A complex of silicon on the hafnium site and phosphorus replacing silicon in hafnium silicate in #141 (lowest-energy configuration for each charge state) was studied in HSE06 (remark: not checked against measurements), where its relaxation volume (charge 0) equals -1.2 Å³.
Within DD-r2SCAN, P on Si's site next to vanadium (V, which isn't a vacancy) on Si's site in 4H-SiC in P63mc (in its lowest form at each charge) (remark: not checked against measurements) is found to have a relaxation volume (charge 0) of 3.4 Å³, a slope of the formation energy with tensile biaxial strain in the (001) plane (charge 0) of -128 meV/%, a slope of the formation energy with tensile strain under uniaxial stress along [100] (charge 0, minimum over orientations) of -68 meV/% and a slope of the formation energy with tensile strain under uniaxial stress along [100] (charge 0, maximum over orientations) of -40 meV/%.
Within r2SCAN, one P atom captured by the Co monovacancy in cobalt disilicide in #225 (P coordinated by 8 Si) (remark: rough, from a coarse k-mesh) is found to have a relaxation volume of 6.2 Å³.
A complex of a substitutional selenium dopant and a substitutional sulfur dopant in diamond cubic silicon in #227 (lowest-energy configuration for each charge state) was studied in HSE06, where its relaxation volume (charge 0) equals 3.0 Å³, its slope of the formation energy with tensile biaxial strain in the (001) plane (charge 0) equals -23 meV/%, its slope of the formation energy with tensile strain under uniaxial stress along [110] (charge 0, minimum over orientations) equals -32 meV/% and its slope of the formation energy with tensile strain under uniaxial stress along [110] (charge 0, maximum over orientations) equals 10 meV/%.
Within HSE06, a complex of interstitial hydrogen and germanium replacing silicon in alpha-quartz silica (lowest-energy configuration for each charge state) (remark: not checked against measurements) is found to have a relaxation volume (charge -1, Fermi level at the valence band top) of 37.4 Å³, a relaxation volume (charge -1, Fermi level at the conduction band bottom) of 20.6 Å³, a slope of the formation energy with tensile biaxial strain in the (001) plane (charge -1, Fermi level at the valence band top) of -162 meV/%, a slope of the formation energy with tensile strain under uniaxial stress along [100] (charge -1, Fermi level at the valence band top, minimum over orientations) of -99 meV/% and a slope of the formation energy with tensile strain under uniaxial stress along [100] (charge -1, Fermi level at the valence band top, maximum over orientations) of -39 meV/%.
Mg on In's site next to a vacancy of In in bixbyite In2O3 in Ia-3 (in its lowest form at each charge) was studied in r2SCAN (remark: not checked against measurements), where its relaxation volume (charge -1, Fermi level at the valence band top) equals -2.8 Å³ and its relaxation volume (charge -1, Fermi level at the conduction band bottom) equals -8.2 Å³.
Within DD-r2SCAN, a complex of interstitial hydrogen and zinc replacing gallium in cubic gallium antimonide (lowest-energy configuration for each charge state) (remark: not checked against measurements) is found to have a relaxation volume (charge 0) of 10.9 Å³, a slope of the formation energy with tensile biaxial strain in the (001) plane (charge 0) of -43 meV/%, a slope of the formation energy with tensile strain under uniaxial stress along [110] (charge 0, minimum over orientations) of -25 meV/% and a slope of the formation energy with tensile strain under uniaxial stress along [110] (charge 0, maximum over orientations) of -17 meV/%.
Within r2SCAN, a complex of tin replacing gallium and manganese replacing gallium in wurtzite gallium nitride (lowest-energy configuration for each charge state) (remark: not checked against measurements) is found to have a relaxation volume (charge +1, Fermi level at the valence band top) of 8.4 Å³, a relaxation volume (charge +1, Fermi level at the conduction band bottom) of 14.1 Å³, a slope of the formation energy with tensile biaxial strain in the (001) plane (charge +1, Fermi level at the valence band top) of -227 meV/%, a slope of the formation energy with tensile strain under uniaxial stress along [100] (charge +1, Fermi level at the valence band top, minimum over orientations) of -104 meV/% and a slope of the formation energy with tensile strain under uniaxial stress along [100] (charge +1, Fermi level at the valence band top, maximum over orientations) of -61 meV/%.
A complex of interstitial copper and tin replacing hafnium in monoclinic hafnia in #14 (lowest-energy configuration for each charge state) was studied in DD-r2SCAN (remark: not checked against measurements), where its relaxation volume (charge +2, Fermi level at the valence band top) equals 6.1 Å³ and its relaxation volume (charge +2, Fermi level at the conduction band bottom) equals 8.6 Å³.
A complex of silicon replacing yttrium and aluminum replacing yttrium in cubic yttria in #206 (lowest-energy configuration for each charge state) was studied in r2SCAN (remark: not checked against measurements), where its relaxation volume (charge +1, Fermi level at the valence band top) equals -26.0 Å³, its relaxation volume (charge +1, Fermi level at the conduction band bottom) equals -21.6 Å³, its slope of the formation energy with tensile biaxial strain in the (001) plane (charge +1, Fermi level at the valence band top, minimum over orientations) equals 182 meV/%, its slope of the formation energy with tensile biaxial strain in the (001) plane (charge +1, Fermi level at the valence band top, maximum over orientations) equals 348 meV/%, its slope of the formation energy with tensile strain under uniaxial stress along [110] (charge +1, Fermi level at the valence band top, minimum over orientations) equals 21 meV/% and its slope of the formation energy with tensile strain under uniaxial stress along [110] (charge +1, Fermi level at the valence band top, maximum over orientations) equals 185 meV/%.
Within DD-r2SCAN, a complex of interstitial oxygen and titanium replacing zirconium in monoclinic zirconium dioxide in #14 (lowest-energy configuration for each charge state) (remark: not checked against measurements) is found to have a relaxation volume (charge -2, Fermi level at the valence band top) of -2.1 Å³, a relaxation volume (charge -2, Fermi level at the conduction band bottom) of -2.7 Å³, a slope of the formation energy with tensile biaxial strain in the (001) plane (charge -2, Fermi level at the valence band top) of 108 meV/% and a slope of the formation energy with tensile strain under uniaxial stress along [100] (charge -2, Fermi level at the valence band top) of 28 meV/%.
Within r2SCAN, interstitial sulfur in purple plague in #225 (ground-state site, S displaces host Au from its site, 4-fold Al coordination, ejected Au off the lattice) (remark: rough, from a coarse k-mesh) is found to have a relaxation volume of 16.9 Å³.
Within DD-r2SCAN, a complex of lithium replacing zinc and aluminum replacing zinc in wurtzite zinc oxide in #186 (lowest-energy configuration for each charge state) (remark: not checked against measurements) is found to have a relaxation volume (charge 0) of -6.6 Å³, a slope of the formation energy with tensile biaxial strain in the (001) plane (charge 0) of 68 meV/%, a slope of the formation energy with tensile strain under uniaxial stress along [100] (charge 0, minimum over orientations) of 17 meV/% and a slope of the formation energy with tensile strain under uniaxial stress along [100] (charge 0, maximum over orientations) of 19 meV/%.
Within DD-r2SCAN, Hg on Ga's site in zinc-blende GaAs in F-43m (in its lowest form at each charge) is found to have a relaxation volume (charge -1, Fermi level at the valence band top) of 9.6 Å³, a relaxation volume (charge -1, Fermi level at the conduction band bottom) of -8.6 Å³, a slope of the formation energy with tensile biaxial strain in the (001) plane (charge -1, Fermi level at the valence band top) of -52 meV/% and a slope of the formation energy with tensile strain under uniaxial stress along [110] (charge -1, Fermi level at the valence band top) of -25 meV/%.
Interstitial O next to a vacancy of Ti in Al2Ti in Cmmm (with the a axis shorter than b) was studied in r2SCAN, where its relaxation volume (216-site supercell) equals -1.6 Å³, its distance from the defect atom to the nearest Al atom equals 1.94 Å, its distance from the O defect atom to the center of the vacant site equals 1.87 Å and its Bader charge of the O defect atom equals -1.82 e.
Within DD-r2SCAN, Ga on Ge's site next to Si on Ge's site in rutile GeO2 in P42/mnm (in its lowest form at each charge) (remark: not checked against measurements) is found to have a relaxation volume (charge +1, Fermi level at the valence band top) of 1.1 Å³ and a relaxation volume (charge +1, Fermi level at the conduction band bottom) of 9.5 Å³.
B on C's site next to a vacancy of C in rock-salt TaC in Fm-3m (in the lowest form on its migration path) was studied in PBEsol (remark: a rival form or path lies close; not checked against measurements), where its relaxation volume equals 0.1 Å³.
Within r2SCAN, La on Hf's site next to Ta on Hf's site in HfZrO4 in Pc (an ordered alloy, in its lowest form at each charge) (remark: the spin is unsure; not checked against measurements) is found to have a relaxation volume (charge -2, Fermi level at the valence band top) of 14.2 Å³, a relaxation volume (charge -2, Fermi level at the conduction band bottom) of 10.0 Å³, a slope of the formation energy with tensile biaxial strain in the (001) plane (charge -2, Fermi level at the valence band top) of -163 meV/% and a slope of the formation energy with tensile strain under uniaxial stress along [100] (charge -2, Fermi level at the valence band top) of -25 meV/%.
Within r2SCAN, interstitial S in RhAl in Pm-3m (most stable site, S next to 2 Al and 4 Rh) (remark: rough, from a coarse k-mesh) is found to have a relaxation volume of 25.4 Å³.
Within PBEsol, interstitial aluminum in cubic indium phosphide in #216 (in the lowest-energy configuration along its migration path) (remark: a rival form or path lies close; the same calculation in r2SCAN missed its lab check) is found to have a relaxation volume (charge +1, Fermi level at the valence band top) of 22.8 Å³ and a relaxation volume (charge +1, Fermi level at the conduction band bottom) of 35.7 Å³.
Ge on B's site in cubic BAs in F-43m (in its lowest form at each charge) was studied in r2SCAN (remark: not checked against measurements), where its relaxation volume (charge 0) equals 15.7 Å³, its slope of the formation energy with tensile biaxial strain in the (001) plane (charge 0) equals -213 meV/% and its slope of the formation energy with tensile strain under uniaxial stress along [110] (charge 0) equals -105 meV/%.
A complex of the vacancy and a substitutional nitrogen dopant in diamond-cubic germanium in #227 (lowest-energy configuration for each charge state) was studied in HSE06, where its relaxation volume (charge -2, Fermi level at the valence band top) equals -34.3 Å³, its relaxation volume (charge -2, Fermi level at the conduction band bottom) equals -50.7 Å³, its slope of the formation energy with tensile biaxial strain in the (001) plane (charge -2, Fermi level at the valence band top, minimum over orientations) equals 178 meV/%, its slope of the formation energy with tensile biaxial strain in the (001) plane (charge -2, Fermi level at the valence band top, maximum over orientations) equals 249 meV/%, its slope of the formation energy with tensile strain under uniaxial stress along [110] (charge -2, Fermi level at the valence band top, minimum over orientations) equals 35 meV/% and its slope of the formation energy with tensile strain under uniaxial stress along [110] (charge -2, Fermi level at the valence band top, maximum over orientations) equals 208 meV/%.
Interstitial magnesium in zinc-blende ZnS (in the lowest-energy configuration along its migration path) was studied in PBEsol (remark: a rival form or path lies close; not checked against measurements), where its relaxation volume (charge +2, Fermi level at the valence band top) equals 25.9 Å³ and its relaxation volume (charge +2, Fermi level at the conduction band bottom) equals 43.4 Å³.
Within PBEsol, interstitial helium in zinc-blende aluminum arsenide in #216 (in the lowest-energy configuration along its migration path) (remark: not checked against measurements) is found to have a relaxation volume (charge 0) of 3.7 Å³.